Computed values

Calculations on rhombohedral Mg2YAsO6 [R3, #146] (ordering with R3 symmetry, 46% of pairs unlike) with RPA@r²SCAN yield a total energy with respect to the R3 configuration with 100% unlike-atom pairs of -20.83 meV atom⁻¹.
With MACE-MPA-0 (machine-learned potential), we obtain for rhombohedral Mg2LaBiO6 [R3, #146] (ordering with R3 symmetry, 62% of pairs unlike) a total energy with respect to the R3 configuration with 100% unlike-atom pairs of 48.62 meV atom⁻¹.
With LDA, we obtain for NaLiTa2O6 [R3] (R3 order with 23% unlike pairs) (remark: doubtful: it includes the strain energy of another functional's geometry) a total energy with respect to the R3 configuration with 100% unlike-atom pairs of 230.7 meV atom⁻¹.
With PET-MAD-S 1.6 (machine-learned potential), we obtain for rhombohedral KYIn2Cl6 [R3, #146] (ordering with R3 symmetry, 40% of pairs unlike) (remark: doubtful: a label or description may not fit the structure that was computed) a total energy with respect to the R3 configuration with 100% unlike-atom pairs of 1.088 meV atom⁻¹.